Formula, Symmetry, Case, experiment, Method, Heat of formation [eV atom⁻¹]
Hf3W4C7, "P63/mmc, No. 194", -, -, r²SCAN, -0.53
Pt2ZnAl, "P4/mmm, No. 123", -, -, r2SCAN+rVV10, -0.85
LiHfGeTaO6, "R3m, No. 160", -, -, r²SCAN, -2.71
CrMn5RhIr5Pd, "I4mm, No. 107", -, -, r²SCAN, -0.40
hafnium(IV) oxide (HfO2), "Pbcn, No. 60", -, HfO2 (phase not stated): formation enthalpy = -1145 kJ/mol (298 K), r²SCAN, -3.77
LaMgGe, "P4/nmm, No. 129", -, -, r²SCAN, -0.71
SmOs2Si2, "I4/mmm, No. 139", -, -, r²SCAN, -0.78
Mg6Zr2C, "P-3m1, No. 164", -, -, r²SCAN, -0.23
PdNb7S16, Pmma, -, -, r2SCAN+rVV10, -1.08
Na6Nb5SbF36, "P1, No. 1", -, -, optB86b-vdW, -3.08
Ir2PtGe7, "I4/mmm, No. 139", -, -, r²SCAN, -0.17
Hg2Zn2Se3S, "C2, No. 5", -, -, r2SCAN+rVV10, -0.54
ordered W0.75Mo0.25O3, "P-1, No. 2", ISPIN = 1, -, r2SCAN+U+rVV10, -2.11
Y2Mn2B7C, Pmc21, -, -, r²SCAN, -0.58
Ba3Ge4, "Immm, No. 71", -, -, r2SCAN+rVV10, -0.67
Au3Zn, R-3m, -, -, r²SCAN, -0.09
cubic perovskite barium ruthenium trioxide, "Pm-3m, No. 221", -, -, r²SCAN, -2.02
diyttrium triselenide (Y2Se3), "Fddd, No. 70", -, -, r²SCAN, -2.20
Cs3Cu2Cl5, "Pnma, No. 62", -, -, r2SCAN+rVV10, -1.67
Al3MoO6, "R-3, No. 148", -, -, r2SCAN+U, -3.01
KBaBiWO6, P21/m, -, -, r²SCAN, -2.32
β-gallium monosulfide, -, -, "formation enthalpy = -46.4 kcal/mol (298 K, combustion calorimetry)", vdW-DF-cx, -0.67
CaMo3S4, "P-1, No. 2", -, -, r²SCAN, -1.15
Mg5InSb4, "Cm, No. 8", -, -, r²SCAN, -0.40